{"compound": "C2H5* on Ni(111)", "system": "periodic surface cell of 0.85 square nanometres", "method": "rev-vdW-DF2", "remark": "not checked against measurements; a forced packing, past saturation", "adlayer formation energy per adsorbate at 9.4/nm², with gaseous CH4 and H2 as reference states [eV]": 1.96, "adlayer formation energy per adsorbate at 10.6/nm², with gaseous CH4 and H2 as reference states [eV]": 2.28}
{"compound": "atomic Cl adlayer on Mo(111)", "system": "periodic surface cell of 1.2 square nanometres", "method": "r2SCAN+rVV10//rev-vdW-DF2", "remark": "the surface itself rearranges", "mean energy of formation per adsorbate from Cl2(g) at 11.6 per nm² [eV]": -2.58, "mean energy of formation per adsorbate from Cl2(g) at 12.5 per nm² [eV]": -2.44, "mean energy of formation per adsorbate from Cl2(g) at 13.3 per nm² [eV]": -2.27, "mean energy of formation per adsorbate from Cl2(g) at 15.0 per nm² [eV]": -1.99}
{"compound": "an adlayer of atomic Co on Si-terminated CoSi2(111)", "system": "1.12 nm² cell", "method": "rev-vdW-DF2", "remark": "not checked against measurements", "average formation energy per adsorbed species at 0.9 per square nanometre, referred to solid cobalt [eV]": -0.24, "average formation energy per adsorbed species at 2.7 per square nanometre, referred to solid cobalt [eV]": -0.12, "average formation energy per adsorbed species at 5.4 per square nanometre, referred to solid cobalt [eV]": -0.01, "average formation energy per adsorbed species at 8.1 per square nanometre, referred to solid cobalt [eV]": 0.09}
{"compound": "an adlayer of atomic Si on Si/Ti-terminated Ti5Si3(0001)", "system": "1.44 nm² cell", "method": "optB88-vdW//rev-vdW-DF2", "remark": "not checked against measurements; at best metastable in rev-vdW-DF2; its magnetic state may differ from rev-vdW-DF2's; the program warned about an electronic state", "adlayer formation energy per adsorbate at 19.4/nm², with gaseous SiH4 and H2 as reference states [eV]": -0.01}
{"compound": "NiSi2(111)-Si surface carrying an atomic Ni adlayer", "system": "periodic surface cell of 1.15 square nanometres", "method": "r2SCAN+rVV10//rev-vdW-DF2", "remark": "not checked against measurements; lies above a mixture of thinner and denser layers in rev-vdW-DF2", "average formation energy per adsorbed species at 5.2 per square nanometre, referred to solid nickel [eV]": -0.17}
{"compound": "self-adsorbed atomic Rh on Rh(211)", "system": "periodic surface cell of 1.07 square nanometres", "method": "r2SCAN+rVV10//rev-vdW-DF2", "remark": "not checked against measurements; lies above a mixture of thinner and denser layers in rev-vdW-DF2; the slab's lower magnetic state isn't used", "average formation energy per adsorbed species at 3.7 per square nanometre, referred to solid rhodium [eV]": 0.12, "average formation energy per adsorbed species at 7.5 per square nanometre, referred to solid rhodium [eV]": 0.08, "average formation energy per adsorbed species at 9.4 per square nanometre, referred to solid rhodium [eV]": 0.06, "average formation energy per adsorbed species at 13.1 per square nanometre, referred to solid rhodium [eV]": 0.06, "average formation energy per adsorbed species at 15.0 per square nanometre, referred to solid rhodium [eV]": 0.05}
{"compound": "adsorbate layer of NH2 on Si-terminated C54-type TiSi2(111)", "system": "periodic surface cell of 1.36 square nanometres", "method": "RPBE//rev-vdW-DF2", "remark": "not checked against measurements; the surface itself rearranges; may be far too high, as forms that rebuild the surface were set aside", "adlayer formation energy per adsorbate at 11.7/nm², with gaseous NH3 and H2 as reference states [eV]": 0.03, "adlayer formation energy per adsorbate at 13.2/nm², with gaseous NH3 and H2 as reference states [eV]": 0.13, "adlayer formation energy per adsorbate at 15.4/nm², with gaseous NH3 and H2 as reference states [eV]": 0.31}
{"compound": "N adatom layer on HfN(100) terminated by both Hf and N atoms", "system": "periodic surface cell of 1.03 square nanometres", "method": "optB88-vdW//rev-vdW-DF2", "remark": "not checked against measurements; the surface itself rearranges; the program warned about an electronic state", "mean energy of formation per adsorbate from N2(g) at 3.9 per nm² [eV]": 0.20, "mean energy of formation per adsorbate from N2(g) at 10.7 per nm² [eV]": 0.40, "mean energy of formation per adsorbate from N2(g) at 11.7 per nm² [eV]": 0.53}
{"compound": "atomic chlorine overlayer on the molybdenum/nitrogen-terminated (001) facet of beta-phase Mo2N", "system": "periodic surface cell of 1.08 square nanometres", "method": "RPBE//rev-vdW-DF2", "remark": "not checked against measurements", "mean energy of formation per adsorbate from Cl2(g) at 0.9 per nm² [eV]": -2.37, "mean energy of formation per adsorbate from Cl2(g) at 3.7 per nm² [eV]": -2.34, "mean energy of formation per adsorbate from Cl2(g) at 5.6 per nm² [eV]": -2.31, "mean energy of formation per adsorbate from Cl2(g) at 6.5 per nm² [eV]": -2.17, "mean energy of formation per adsorbate from Cl2(g) at 7.4 per nm² [eV]": -2.03, "mean energy of formation per adsorbate from Cl2(g) at 9.3 per nm² [eV]": -1.81}
{"compound": "adlayer of Me-amd on Ni-terminated δ-Ni2Si(100) (axes b < a < c)", "system": "1.05 nm² cell, Me-amd: N,N'-dimethylacetamidinate", "method": "r2SCAN+rVV10//rev-vdW-DF2", "remark": "not checked against measurements; the surface itself rearranges; a forced packing, past saturation", "average formation energy per adsorbate at a coverage of 4.8 nm⁻², relative to gas-phase CH4, NH3 and H2 [eV]": 4.73}
{"compound": "an adlayer of atomic I on W(110)", "system": "1.14 nm² cell", "method": "rev-vdW-DF2", "mean energy of formation per adsorbate from I2(g) at 6.1 per nm² [eV]": -2.30, "mean energy of formation per adsorbate from I2(g) at 7.0 per nm² [eV]": -2.20, "mean energy of formation per adsorbate from I2(g) at 7.9 per nm² [eV]": -1.97}
{"compound": "an adlayer of (CH3)3CN on Al-terminated Al3Ta(110)", "system": "1.86 nm² cell", "method": "r2SCAN+rVV10//rev-vdW-DF2", "remark": "not checked against measurements; lies above a mixture of thinner and denser layers in rev-vdW-DF2", "average formation energy per adsorbate at a coverage of 3.8 nm⁻², relative to gas-phase CH4, NH3 and H2 [eV]": 2.47}
{"compound": "overlayer of CH3O on Si-terminated MnP-type RhSi(011) (axes b < a < c)", "system": "periodic surface cell of 1.58 square nanometres", "method": "RPBE//rev-vdW-DF2", "remark": "not checked against measurements; the surface itself rearranges", "average formation energy per adsorbate at a coverage of 6.3 nm⁻², relative to gas-phase CH4, H2O and H2 [eV]": 0.72, "average formation energy per adsorbate at a coverage of 7.6 nm⁻², relative to gas-phase CH4, H2O and H2 [eV]": 0.95, "average formation energy per adsorbate at a coverage of 8.8 nm⁻², relative to gas-phase CH4, H2O and H2 [eV]": 1.16, "average formation energy per adsorbate at a coverage of 10.1 nm⁻², relative to gas-phase CH4, H2O and H2 [eV]": 1.36}
{"compound": "CHC-covered Ni/Si-terminated NiSi(111)", "system": "periodic surface cell of 1.16 square nanometres", "method": "rev-vdW-DF2", "remark": "not checked against measurements; the surface itself rearranges; lies above a mixture of thinner and denser layers in rev-vdW-DF2", "adlayer formation energy per adsorbate at 7.8/nm², with gaseous CH4 and H2 as reference states [eV]": 3.48}
{"compound": "atomic H adlayer on Cu(111)", "system": "periodic surface cell of 0.9 square nanometres", "method": "RPBE//rev-vdW-DF2", "mean energy of formation per adsorbate from H2(g) at 15.5 per nm² [eV]": -0.02, "mean energy of formation per adsorbate from H2(g) at 17.7 per nm² [eV]": 0.02}
{"compound": "surface-bound CH3O on the Si-terminated (112) plane of tetragonal-phase MoSi2", "system": "periodic surface cell of 1.24 square nanometres", "method": "r2SCAN+rVV10//rev-vdW-DF2", "remark": "not checked against measurements; the surface itself rearranges; at best metastable in rev-vdW-DF2; may be far too high, as forms that rebuild the surface were set aside", "average formation energy per adsorbate at a coverage of 12.1 nm⁻², relative to gas-phase CH4, H2O and H2 [eV]": 0.70}
{"compound": "adsorbed N(CH3)2 on the Al-terminated (001) surface of θ-CuAl2", "system": "periodic surface cell of 1.46 square nanometres", "method": "RPBE//rev-vdW-DF2", "remark": "not checked against measurements; the surface itself rearranges", "average formation energy per adsorbate at a coverage of 4.8 nm⁻², relative to gas-phase CH4, NH3 and H2 [eV]": 2.26, "average formation energy per adsorbate at a coverage of 5.5 nm⁻², relative to gas-phase CH4, NH3 and H2 [eV]": 2.46}
{"compound": "Br adatom overlayer on Al/Sc-terminated Al3Sc(111)", "system": "periodic surface cell of 1.16 square nanometres", "method": "RPBE//rev-vdW-DF2", "remark": "not checked against measurements; lies above a mixture of thinner and denser layers in rev-vdW-DF2", "mean energy of formation per adsorbate from Br2(g) at 8.6 per nm² [eV]": -1.43}
{"compound": "SiF* on Pt(111)", "system": "periodic surface cell of 1.29 square nanometres", "method": "r2SCAN+rVV10//rev-vdW-DF2", "remark": "the surface itself rearranges", "average formation energy per adsorbate at a coverage of 7.0 nm⁻², relative to gas-phase HF, SiH4 and H2 [eV]": -3.60}
{"compound": "Mo5Si3(110)-Si surface carrying an atomic O adlayer", "system": "periodic surface cell of 1.01 square nanometres", "method": "optB88-vdW//rev-vdW-DF2", "remark": "not checked against measurements; lies above a mixture of thinner and denser layers in rev-vdW-DF2", "mean energy of formation per adsorbate from O2(g) at 11.9 per nm² [eV]": -3.45}
{"compound": "Sc/Si-terminated ScSi(010) surface with a layer of adsorbed N(CH3)2 (lattice parameters c < a < b)", "system": "periodic surface cell of 1.16 square nanometres", "method": "rev-vdW-DF2", "remark": "not checked against measurements; the surface itself rearranges; a forced packing, past saturation; the program warned about an electronic state", "average formation energy per adsorbate at a coverage of 6.9 nm⁻², relative to gas-phase CH4, NH3 and H2 [eV]": 1.62}
{"compound": "CN* on Ru(0001)", "system": "periodic surface cell of 1.02 square nanometres", "method": "optB88-vdW//rev-vdW-DF2", "remark": "at best metastable in rev-vdW-DF2", "average formation energy per adsorbate at a coverage of 11.8 nm⁻², relative to gas-phase CH4, NH3 and H2 [eV]": 2.76}
{"compound": "F adatom overlayer on Co/Si-terminated CoSi(100)", "system": "periodic surface cell of 1.17 square nanometres", "method": "rev-vdW-DF2", "remark": "not checked against measurements; the surface itself rearranges; at best metastable in rev-vdW-DF2", "mean energy of formation per adsorbate from F2(g) at 7.7 per nm² [eV]": -3.50}
{"compound": "N(CH3)2-covered Al/Co-terminated CoAl(110)", "system": "periodic surface cell of 0.91 square nanometres", "method": "optB88-vdW//rev-vdW-DF2", "remark": "not checked against measurements; the surface itself rearranges; at best metastable in rev-vdW-DF2; a forced packing, past saturation", "average formation energy per adsorbate at a coverage of 8.8 nm⁻², relative to gas-phase CH4, NH3 and H2 [eV]": 3.70}